Calculated properties

With DFT-HSE06, we obtain for C<sub>17</sub>H<sub>15</sub>N<sub>3</sub>OS in P-1 a computed band gap of 2.7 eV. Calculations on CoF<sub>2</sub> (cobaltous fluoride) in P4<sub>2</sub>/mnm with GW (G0W0 from r2SCAN) yield a computed band gap of 5.5 eV. Calculations on Co2 Ge1 Ti1 in Fm-3m with DFT-r2SCAN yield a computed band gap of 0.0 eV. With DFT-r2SCAN, we obtain for Ag7 Ga5 Y1 in Imm2 a computed band gap of 0.0 eV. Calculations on Fe1 Nb1 Ni2 O6 in R3 with r2SCAN+U yield a computed band gap of 2.5 eV. With GW (G0W0 from r2SCAN), we obtain for YF<sub>3</sub> (yttrium(III) fluoride) in P-3c1 a computed band gap of 12.1 eV. Calculations on O7 Rb2 Tl4 in P-31m with DFT-r2SCAN yield a computed band gap of 0.4 eV. Calculations on Ho2 Li3 Se6 Tb1 in C2/m with DFT-HSE06 (remark: 4f levels left out) yield a computed band gap of 2.4 eV. With DFT-HSE06, we obtain for Au3 Mg2 Rh1 in Pm a computed band gap of 0.0 eV. With DFT-HSE06, we obtain for Br2 S2 Ta1 in P-1 a computed band gap of 2.4 eV. Calculations on Br5 Li2 Pd1 in Cmcm with DFT-HSE06 yield a computed band gap of 0.0 eV. Calculations on SrLaInO4 in Pca21 with DFT-HSE06 yield a computed band gap of 4.3 eV. With DFT-r2SCAN, we obtain for V8MoRu2 in C2/m a computed band gap of 0.0 eV. Calculations on C<sub>22</sub>H<sub>36</sub>CuN<sub>6</sub>O<sub>12</sub> in P-1 with r2SCAN+rVV10 yield a computed band gap of 1.8 eV. With DFT-HSE06, we obtain for NaLi2Cu2O4 in C2/m a computed band gap of 1.7 eV. Calculations on C12H8CuN4S2 in C2/c with DFT-HSE06 yield a computed band gap of 3.0 eV. With DFT-HSE06, we obtain for F7 Hg1 K3 in Cm a computed band gap of 1.4 eV. With DFT-r2SCAN, we obtain for Ge3 Sb3 Ti10 in P-62m a computed band gap of 0.0 eV. With DFT-HSE06, we obtain for Cd1 Pb2 S3 in Imm2 a computed band gap of 1.0 eV. Calculations on Ag<sub>2</sub>S<sub>2</sub>O<sub>7</sub> (silver(I) disulfate) in P-1 with DFT-HSE06 yield a computed band gap of 4.4 eV. Calculations on Br4 Cs2 F2 Rh1 in I4/mmm with DFT-HSE06 yield a computed band gap of 1.2 eV. With DFT-HSE06, we obtain for In2ZrF11 in Ibam a computed band gap of 3.0 eV. With DFT-HSE06, we obtain for F3 Fr1 Pd1 in Pm-3m a computed band gap of 3.6 eV. With DFT-HSE06, we obtain for Bi4 Ca3 Rh2 in C2/m a computed band gap of 0.0 eV. With DFT-r2SCAN, we obtain for SrSO<sub>4</sub> (strontium sulphate) in I4<sub>1</sub>/a a computed band gap of 6.8 eV. With DFT-HSE06, we obtain for Pt2 S6 Ti1 in C2/m a computed band gap of 1.4 eV. With DFT-HSE06, we obtain for Cu1 Hf1 In1 S1 Te2 in Cmcm a computed band gap of 0.6 eV. Calculations on RbCePo2 in P63/mmc with r2SCAN+rVV10 yield a computed band gap of 1.0 eV. With r2SCAN+rVV10, we obtain for In1 Li1 P2 Rb2 in Ibam a computed band gap of 1.6 eV. Calculations on Gd2Cu2Tl in Cmmm with DFT-r2SCAN yield a computed band gap of 0.0 eV. Calculations on Bi4 Nb2 O11 in P-1 with DFT-HSE06 yield a computed band gap of 3.5 eV. With DFT-HSE06, we obtain for Fe3 Li3 Ni1 O8 in R-3m a computed band gap of 2.2 eV.